DFT results

crystal, symmetry, method, bulk modulus [GPa]
triclinic Li4O8SSe, #2, SevenNet-0 (machine-learned potential), 35
Hf4As2O4BrCl, P1, MACE-MPA-0+D3(BJ) (machine-learned potential), 126
Co2PtAl, Pmmm, PBEsol, 212
monoclinic ordered Cd0.4Hg0.2Zn0.4Se0.6S0.4, #8, Stillinger-Weber (force field), 66
monoclinic AlGa2Li3O6, #12, PBEsol, 138
hexagonal BiIn7, #187, MACE-MPA-0 (machine-learned potential), 31
Sc2In2Al3GaO12, R3, SevenNet-0 (machine-learned potential), 167
orthorhombic AlGa5Ru6, #47, PET-OMat-S (machine-learned potential), 195